DFT results

Q: What does EAM (force field) give for monoclinic PtPdCu<sub>2</sub> (C2/m)?
A: The cell volume per atom is 13.0 Å3/atom.

Task: estimate the DFT (PBEsol) result for Fe2P-type Pt2Ge (P-62m).
Answer: density of electronic states g(E) within roughly 0.2 eV on either side of the Fermi level 0.202 states/eV per atom

Task: estimate the revPBE result for the (001) surface of MnP-type NiSi (Pnma) (5.5 Å film) (remark: doubtful: it includes the strain energy of another functional's geometry).
Answer: surface formation energy 1.96 J/m²

Task: estimate the DFT-LDA result for a neutral As vacancy (site 1 of 6) in InGa4AlAs6 (P3m1) (36-atom cell, from the pure elements) (remark: doubtful: it includes the strain energy of another functional's geometry).
Answer: formation energy 3.46 eV